Simulation summary

[r2SCAN+rVV10//rev-vdW-DF2] step MoF5* + SiH3* → MoF4* + SiH3F* on the Mo/Si-terminated (110) facet of tetragonal MoSi2 (remark: this method puts whole depositions too far uphill): reaction energy with each species adsorbed separately = -1.11 eV
[r2SCAN+rVV10//rev-vdW-DF2] reaction H2O2* → 2 OH* on Rh(111) precovered with 1.9 (MeCp) per nm², cell cross-section 1.57 nm^2 (remark: not checked against measurements; the slab's lower magnetic state isn't used): reaction energy with each species adsorbed separately = -3.08 eV
[RPBE//rev-vdW-DF2] reaction AlH2(acac)* → AlH(acac)* + H* on Al-terminated Ni2Al3(10-11), acac: acetylacetonate (remark: this method puts whole depositions too far uphill; a bond is so stretched that an adsorbate may be little more than its pieces): reaction energy with each species adsorbed separately = -0.04 eV
[rev-vdW-DF2] Ir(hfac)* + O* to Ir(CF3C(O)CC(CF3)O)* + OH* on iridium(100), hfac: hexafluoroacetylacetonate (remark: this method puts whole depositions too far uphill): reaction energy with each species adsorbed separately = -0.35 eV